Simulation summary

When interstitial H next to interstitial H in monoclinic ZrO2 [P21/c] (charge -1, spin 1/2, about C1 symmetry, nucleus: Zr with 7 O at 2.04 to 2.31 Å, 4.01 Å from the atom with the most spin) is calculated with DFT-HSE06 (remark: hardly checked against measurements for such a metal; this charge is never the stable one; much of the isotropic part may be the PAW potential's error; the isotropic part is numerically unsure by about 3 MHz; the orbital term is left out, and may be large; the isotropic part lacks core polarization), the isotropic component of the ⁹¹Zr hyperfine tensor is 5.15 MHz.